{"formula": "hydroxylated anatase TiO2(001), with 4.7 terminal OH per nm²", "case": "surface O atom (bonded to Ti, and to Si of the adsorbate; accepting an H bond from O; 0.1 Å above the adsorbate-free surface's top heavy atom) beside the adsorbed product of the step O-H* + SiH2(NEt2)2 → O-SiH2(NEt2)* + HNEt2, coverage 0.78 per nm²", "xc": "r²SCAN on r²SCAN+rVV10 geometries", "remark": "the real surface's full reconstruction is left out; the product may have lower forms", "atoms-in-molecules (AIM) charge on O in the ground state [e]": -1.38, "final-state partial charge on O from Bader analysis, including the charge of the core hole [e]": -0.85}